First-principles data

1. Mg5ZnO6 (magnesium zinc oxide) in No. 123: r2SCAN0 calculated bandgap energy 5.93 eV
2. CaMgK2I6 (calcium magnesium potassium iodide) in No. 6: DFT-HSE06 calculated bandgap energy 3.84 eV
3. ordered Sc0.25In0.375Ga0.375N in No. 156: BLYP calculated bandgap energy 0.68 eV
4. ordered In0.2Al0.8P in No. 160, biaxially strained by +1% in the (0001) plane: DFT-HSE06 calculated bandgap energy 1.90 eV